First-principles data

Q: What does r2SCAN+rVV10 give for the reaction Zr(OH)2* + F* + H2O(g) → Zr(OH)3* + HF(g) at a top Zr atom (originally bonded to 6 F; already out on the surface, 6.4 Å from its lattice site) on ZrO2(-111) (monoclinic, fluorinated surface, 18.0 F/nm²) (rebuilt surface structure, A_cell = 1.33 nm²) (remark: not checked against measurements; a state may be metastable; includes a rearrangement of the surface; the surface has many rebuilt forms, and lower ones may exist; the surface is metastable, as it has a lower form)?
A: The energy change on ligand uptake is 0.32 eV.

Q: What does ωB97M-V//r2SCAN+rVV10 give for the reaction Sc(acnac)* + F* + Hacnac(g) → Sc(acnac)2* + HF(g) (acnac = 4-iminopent-2-en-2-olate) at a top Sc atom (originally bonded to 5 F) on ScF3(100) (5-fold-coordinated site) (simulation cell with a 1.62 nm² cross-section parallel to the surface) (remark: not checked against measurements; a state may be metastable; includes a rearrangement of the surface)?
A: The energy change on ligand uptake is 0.66 eV.